| compound | symmetry | system | functional | remark | result |
|---|---|---|---|---|---|
| hexagonal MoP (molybdenum phosphide) | P-6m2 | freestanding 2.39 nm (0001) film, 15-layer slab, Mo-terminated on both sides | r2SCAN | not checked against measurements | excess energy with respect to bulk at 0 K with metallic molybdenum as the reference for surplus atoms 0.251 eV/atom; E_excess/A_nominal at 0 K (surplus atoms vs. metallic Mo) 3.33 J/m2 |
| tetragonal CuAl2 (copper dialuminide) | I4/mcm | suspended 0.48 nm diameter [001]-oriented nanowire, 6 atoms per unit cell, composition Al4Cu2 | RPBE on rescaled r2SCAN geometries | not checked against measurements | excess energy with respect to bulk at 0 K 0.933 eV/atom; excess energy per unit nominal surface area at 0 K 1.20 J/m2 |
| cubic CoSi (cobalt monosilicide) | P213 | freestanding 1.1 nm (100) film, 20 atomic layers, both surfaces Co/Si-terminated and cleaved 1.32 Å above the next Co/Si layer | PBEsol on rescaled r2SCAN geometries | not checked against measurements | excess energy with respect to bulk at 0 K 0.360 eV/atom; excess energy per unit nominal surface area at 0 K 3.00 J/m2 |
| cubic RhAl (rhodium aluminide) | Pm-3m | suspended 0.48 nm diameter [100]-oriented nanowire, 4 atoms per unit cell, composition Al2Rh2 | r2SCAN | not checked against measurements; magnetic here, unlike the bulk, perhaps spuriously | excess energy with respect to bulk at 0 K 1.740 eV/atom; excess energy per unit nominal surface area at 0 K 2.51 J/m2 |
| cubic Au (gold) | Fm-3m | suspended 1.07 nm diameter [100]-oriented nanowire, 21-atom repeat unit | PBEsol on rescaled r2SCAN geometries | not checked against measurements | excess energy with respect to bulk at 0 K 0.542 eV/atom; excess energy per unit nominal surface area at 0 K 1.35 J/m2 |
| Ir | Fm-3m | free-standing 0.27 nm thick (110) film, 2 atomic layers | PBEsol on rescaled r2SCAN geometries | not checked against measurements | excess energy with respect to bulk at 0 K 1.543 eV/atom; excess energy per unit nominal surface area at 0 K 2.38 J/m2 |
| orthorhombic TiSi2 (titanium disilicide) | Fddd | freestanding 1.24 nm (111) film, slab of 20 atomic planes with two silicon-terminated surfaces, each cut 0.28 Å above the next silicon plane, indexed with a shortest and c longest | RPBE on rescaled r2SCAN geometries | not checked against measurements; partly reconstructed from the ideal cut | energy per atom relative to the bulk crystal at 0 K (excess atoms referenced to diamond-structure Si) 0.244 eV/atom; 0 K surface excess energy per nominal area with a diamond-cubic silicon reservoir for off-stoichiometric atoms 1.70 J/m2 |
| hexagonal TaN (tantalum nitride) | P-6m2 | suspended 1.23 nm diameter [10-10]-oriented nanowire, 56 atoms per unit cell, composition Ta28N28 | r2SCAN | not checked against measurements; magnetic here, unlike the bulk, perhaps spuriously | excess energy with respect to bulk at 0 K 0.759 eV/atom; excess energy per unit nominal surface area at 0 K 3.46 J/m2 |
| tetragonal NbP (niobium phosphide) | I41md | suspended 0.61 nm diameter [100]-oriented nanowire, 6 atoms per unit cell, composition Nb3P3 | RPBE on rescaled r2SCAN geometries | not checked against measurements | excess energy with respect to bulk at 0 K 1.011 eV/atom; excess energy per unit nominal surface area at 0 K 1.51 J/m2 |
| tetragonal WSi2 (tungsten disilicide) | I4/mmm | suspended 0.57 nm diameter [100]-oriented nanowire, 6 atoms per unit cell, composition W2Si4 | PBEsol on rescaled r2SCAN geometries | not checked against measurements; partly reconstructed from the ideal cut | excess energy with respect to bulk at 0 K 1.640 eV/atom; excess energy per unit nominal surface area at 0 K 2.77 J/m2 |
| hexagonal Os (osmium) | P63/mmc | freestanding 3.02 nm (0001) film, 14 ML thick | PBEsol on rescaled r2SCAN geometries | not checked against measurements | excess energy with respect to bulk at 0 K 0.194 eV/atom; excess energy per unit nominal surface area at 0 K 3.37 J/m2 |
| cubic NiSi2 (nickel disilicide) | Fm-3m | suspended 0.47 nm diameter [110]-oriented nanowire, 5 atoms per unit cell, composition Ni2Si3 | PBEsol on rescaled r2SCAN geometries | not checked against measurements | excess energy with respect to bulk at 0 K with metallic nickel as the reference for surplus atoms 1.269 eV/atom; E_excess/A_nominal at 0 K (surplus atoms vs. metallic Ni) 1.82 J/m2 |
| Ta | Im-3m | free-standing 0.83 nm diameter [110] nanowire, 14 atoms per repeat | PBEsol on rescaled r2SCAN geometries | not checked against measurements | excess energy with respect to bulk at 0 K 1.602 eV/atom; excess energy per unit nominal surface area at 0 K 2.99 J/m2 |
| tetragonal Al3Ti (titanium trialuminide) | I4/mmm | suspended 0.65 nm diameter [100]-oriented nanowire, D022 structure, 8 atoms per repeat, as Al6Ti2 | r2SCAN | not checked against measurements; magnetic here, unlike the bulk, perhaps spuriously | excess energy with respect to bulk at 0 K 1.239 eV/atom; excess energy per unit nominal surface area at 0 K 2.05 J/m2 |
| Rh | Fm-3m | free-standing 0.44 nm thick (111) film, 2 atomic layers | PBEsol on rescaled r2SCAN geometries | not checked against measurements; the relaxation wasn't fully converged | excess energy with respect to bulk at 0 K 0.927 eV/atom; excess energy per unit nominal surface area at 0 K 2.40 J/m2 |
| cubic Al3Sc (scandium trialuminide) | Pm-3m | freestanding 3.03 nm (110) film, 21-layer slab, Al-terminated on both sides | PBEsol on rescaled r2SCAN geometries | not checked against measurements | excess energy with respect to bulk at 0 K with metallic aluminum as the reference for surplus atoms 0.099 eV/atom; E_excess/A_nominal at 0 K (surplus atoms vs. metallic Al) 1.42 J/m2 |